DFT results

the (1 0 0) orthorhombic Zn₃SSeTe surface [Imm2] (4.0 Å film) was studied in PBEsol, where its theoretical minimum direct energy gap equals 1.912 eV.